compound	space group	theory	magnetization M [μB/atom]
CON₂S₂	C2/c, no. 15	r2SCAN+D4	0.00